Computed values

1. calcium yttrium cobalt phosphide (CaYCo₄P₄) in P4/mmm, tetragonal: r2SCAN B0 130 GPa